DFT results

Formula & Symmetry & System & Method & Remark & Result \\
\hline
single Co adatom on Cu(100) with Bi in a quarter of its top layer & - & - & r2SCAN+rVV10 & the adatom is metastable, as it's lower once it enters or rearranges the surface; the added element's arrangement is assumed & energy change for site exchange with a surface atom -1.266 eV \\
lone Au ad-atom directly on ZrN(100), with no layer in between & - & - & rev-vdW-DF2 & the same calculation in r2SCAN+rVV10 missed its lab check on metal adatoms; the program warned about an electronic state & adatom binding energy relative to the free atom (negative = bound) -3.220 eV \\
bare W(110) & - & ordered monolayer of the thiol C18H38S (R-SH → RS* + ½ H2, R = octadecyl), 3.54 molecules per nm², 1 per cell & rev-vdW-DF2 & this kind of calculation missed its lab check; such changes were mostly too negative & work function shift ΔΦ on coating -2.11 eV \\
C–SiCl bond scission in cyclo[CH(SiCl)CHCHCHCH]* giving (Cp)* + SiCl* on Mo/Si-terminated tetragonal MoSi2(110) & - & - & harmonic transition-state theory on r2SCAN+rVV10//rev-vdW-DF2 & the same calculation in rev-vdW-DF2 missed its lab check on barriers & log10 of the forward rate constant in s⁻¹ at 200 °C 3.8; log10 of the forward rate constant in s⁻¹ at 300 °C 5.6; log10 of the forward rate constant in s⁻¹ at 400 °C 6.8; base-10 logarithm of the per-site reverse rate constant in s⁻¹ at 300 °C and unit coverages 7.0 \\
Nb cluster with 4 atoms on a free-standing MoS2 single layer containing V_S at one in 16 top S sites & - & lowest total energy among the structures sampled, no cluster-surface reaction & PBEsol & the same calculation in r2SCAN+rVV10 missed its lab check; rests on an intact structure that is metastable against reacting with the surface; the program warned about an electronic state; the flat form isn't level & per-atom atomization energy of the supported cluster, to free atoms and the bare surface 5.88 eV \\
cubic Ni & Fm-3m, #225 & close-packed step with a triangular microfacet (type B) between (111) terraces, non-reconstructed (553) vicinal slab, 1 ML step height, 9.2 Å terrace width & r2SCAN+rVV10 on rescaled PBEsol geometries & such dipoles came out smaller than the few measured ones & step dipole per period along the edge (positive values lower the work function) 0.158 D \\
RuO4 adsorbed on bare Al(111) & - & coverage 0.91 per nm², intact & rev-vdW-DF2 & the same calculation in r2SCAN+rVV10 missed its lab check; at best metastable, as a reacted form is lower in r2SCAN+rVV10 & adsorption energy, defined as E(adsorbate/surface) − E(surface) − E(free adsorbate) -4.95 eV \\
amorphous Al2O3 film on bixbyite-phase In2O3(001) & - & O atom (bonded to 1 W at 1.76 Å and 1 In at 2.25 Å with an angle of 146°; bonded to the added W; 0.6 Å into the bixbyite In2O3 from the interface) at W on In's site with added H (charge +4; at the interface) in a stack & r2SCAN ΔSCF on HSE06 geometries & atoms' shifts narrowly missed their lab check; one small model of the interface; includes a wider rearrangement of the stack; a final state kept from drawing electrons into an empty level & core-level O 1s binding-energy shift (relative to the mean line inside the bixbyite In2O3 without the defect) 2.54 eV \\
hexagonal GaN & - & complex formed by substitutional Sn on the Ga site and substitutional Li on the Ga site (Sn_Ga–Li_Ga), charge -1, atom: Sn with 4 N at 1.99 to 2.09 Å, part of the defect & HSE06 ΔSCF on r2SCAN geometries & such values missed their lab check, which had only other elements & Sn 3d binding energy minus that of tin substituting for gallium in charge state +1 -0.96 eV \\
decomposition of adsorbed Al(CH3)Cl2 to adsorbed AlCl2 and adsorbed CH3 on Al/Ru-terminated RuAl(110) & - & - & rev-vdW-DF2 & this method missed its lab check & energy barrier for the surface reaction from the adsorbed initial state 0.31 eV; transition-state energy relative to the gas-phase reactant -1.82 eV \\
interstitial Ni in amorphous Nb2O5 & - & midgap Fermi level & r²SCAN & not checked against measurements; a learned potential made the glass & preferred charge state 2 e \\
diamond cubic Si & - & complex formed by substitutional Te and substitutional Bi (Te_Si–Bi_Si), charge 0, spin 1/2, about C3v symmetry, nucleus: Si with 4 Si at 2.36 Å, 4.48 Å from the atom with the most spin, mean of 3 alike, the higher in isotropic coupling's size of 2 such & HSE06 & probably depends on the cell's size & spin density integrated over the atom's Voronoi cell 0.002 electrons; s contribution to the site's PAW-sphere spin magnetisation 0.002 electrons \\